L12 Pt3Cd; LAK (remark: doubtful: it includes the strain energy of another functional's geometry); formation energy from the elements: -0.22 eV atom⁻¹
CsCl-type LaCd, at 2 GPa; LDA; electronic DOS in a window of about ±0.2 eV centered on the Fermi energy: 1.208 states/eV per atom; average Fermi velocity: 3.692 10⁵ m/s; arithmetic mean of the Voigt and Reuss shear moduli: 17.89 GPa; polycrystalline Young's modulus (Hill): 49.09 GPa; C11: 69.69 GPa; C12: 60.88 GPa
rock-salt SnAs (Fm-3m); GGA-PBEsol; lattice parameter along the a axis: 5.712 Å; mass density: 6.900 g cm⁻³; ⟨d_NN⟩: 2.856 Å [observed: a = 5.7 Å (rock salt)]
A15 Nb3In; r²SCAN; electronic DOS in a window of about ±0.2 eV centered on the Fermi energy: 1.477 states/eV per atom
hcp scandium, at 4 GPa; GGA-PBEsol; Debye temperature Θ_D from the average sound velocity: 397.9 K [observed: Sc (P63/mmc) at ambient pressure: Debye temperature 344 K (calorimetric, about 99.8% purity, specimen I, low-temperature calorimetry)]
cubic HfPtSi (F-43m, #216), +1.2% biaxial strain in the (001) plane; vdW-DF-C09; reciprocal of the direction-averaged inverse hole effective mass: 0.428 mₑ; total energy per atom referenced to zero strain: 3.730 meV/atom; half-trace of the in-plane stress tensor (compression negative): 2.678 GPa
hexagonal zinc selenide (P6_3/mmc, #194); r2SCAN+D3(BJ); formation energy from the elements: -0.52 eV atom⁻¹ [observed: ZnSe (F-43m): formation enthalpy -163 kJ/mol (298 K)]
tetragonal Ti2CuAl (P4/mmm, #123); vdW-DF; electronic DOS in a window of about ±0.2 eV centered on the Fermi energy: 0.977 states/eV per atom